DFT results

* AuK5P2 in P63/mmc, rubidium-for-potassium substitution (next to 7 K and 4 P), on 1 of 30 sublattice sites: HSE substitutional energy 0.08 eV